{"formula": "orthorhombic ZnSiN2", "sg": "Pna21", "case": "(100) surface, 10.5 Å film", "xc": "HSE06@PBE", "E_vac − E_CBM [eV]": 3.07}
{"formula": "orthorhombic Ga2AlInAs3Sb", "sg": "Pmm2, No. 25", "xc": "GFN1-xTB (tight binding)", "V/N [A^3/atom]": 24.6}
{"formula": "D019 MoCo3", "sg": "P63/mmc", "case": "(10-10) surface, 8.8 Å film", "xc": "PET-OMat-S (machine-learned potential)", "E_surf [J/m2]": 2.82}
{"formula": "trigonal GaAlN2", "sg": "P3m1, No. 156", "case": "neutral missing gallium atom, 36-atom cell, from the pure elements", "xc": "PBEsol", "formation enthalpy [eV]": 7.65}
{"formula": "monoclinic AuCoNi2Sn4", "sg": "P2/m, No. 10", "xc": "PET-OMat-S (machine-learned potential)", "compression modulus [GPa]": 102}
{"formula": "chalcopyrite CdSnAs2", "case": "(110)-oriented surface, 6.5 Å film", "xc": "PBEsol", "ionization potential (IP) [eV]": 4.98}
{"formula": "rhombohedral BiSbI6", "sg": "R3, No. 146", "case": "two-dimensional crystal, 2 layers", "xc": "PBE+D3", "CBM effective mass [m₀]": 0.35}
{"formula": "rhombohedral GaAlNAs", "sg": "R3m, No. 160", "case": "neutral missing aluminum atom, 28-atom cell", "xc": "LDA", "mean density of states in a window of roughly ±0.4 eV centred on EF [states/eV per atom]": 0.149}